First-principles data

Compound, Symmetry, System, Method, Remark, Result
non-crystalline In–Ga–Zn oxide with [In]:[Ga]:[Zn] = 1:3:2, -, O atom (of those within 4 Å) whose 1s level changes most at an O vacancy (charge 0), r²SCAN, such values missed their lab check; a learned potential made the glass; some sites include a lasting rearrangement of the glass, "¹⁷O quadrupole coupling constant magnitude C_Q averaged over the 4 sites where the ¹⁷O bonds to 1 In, 2 Ga and 1 Zn 2.48 MHz; ¹⁷O quadrupole coupling constant magnitude C_Q averaged over the 3 sites where the ¹⁷O bonds to 1 In, 1 Ga and 1 Zn 5.08 MHz"
polar orthorhombic (Pca21) ZrO2 with Sn on 6.25% of the cation sites, -, "(111) film at -2% biaxial strain, one quasi-random Zr30Sn2O64 cell, lowest unconstrained path found for polarization reversal in 32 formula units", LDA, not checked against measurements, ΔE_sw (switching barrier) 23.9 meV per formula unit
germanium (Ge), Fd-3m, "ordered alloy formed by replacing 1 out of every 16 Ge atoms with P, charge-neutral Ge15P cell with R3m symmetry, under [111] uniaxial tensile stress, remaining stresses zero", r²SCAN, -, energy relative to the unstrained structure at 1% tensile strain 0.7 meV atom⁻¹; energy relative to the unstrained structure at 2.5% tensile strain 4.5 meV atom⁻¹; energy relative to the unstrained structure at 5% tensile strain 18.2 meV atom⁻¹; energy relative to the unstrained structure at 7.5% tensile strain 40.4 meV atom⁻¹; energy relative to the unstrained structure at 10% tensile strain 69.9 meV atom⁻¹; energy relative to the unstrained structure at 12.5% tensile strain 105.6 meV atom⁻¹
amorphous SiO2 terminated by -OSi(CH₃)₃ at 2.1 nm⁻² and -OH at 2.1 nm⁻², -, "etch step (*O)3Si(OH) + HF(g) + H2O(g) → (*O)2SiF(OH) + *OH + H2O(g) (HF breaking the Si-O back bond, with H2O as the proton's relay), Si center with Si-O distances of 1.60, 1.61, 1.62 and 1.65 Å before reaction, 1.61 Å bond cleaved, 1.45 nm² simulation cell", RPBE//r2SCAN+rVV10, r2SCAN+rVV10 missed its lab check on barriers; a better way to the gas may need less; a higher saddle may lie on the way; a lower path may exist; one patch of a glass that a learned potential made; one site of one small amorphous model, "max(E_later − E_earlier) over all pairs of states on the reaction pathway, desorption included 1.95 eV"